Calculated properties

When gaseous GeCl3(acac) (name: (acetylacetonato)trichlorogermane) is calculated with G0W0@ωB97X-D3(BJ)//ωB97X-D3(BJ) (remark: not checked against measurements), the BE of occupied level 26 (levels counted from the highest, degeneracies grouped) is 25.5 eV, the BE of occupied level 27 (levels counted from the highest, degeneracies grouped) is 26.0 eV, the BE of occupied level 28 (levels counted from the highest, degeneracies grouped) is 32.5 eV and the BE of occupied level 29 (levels counted from the highest, degeneracies grouped) is 33.2 eV.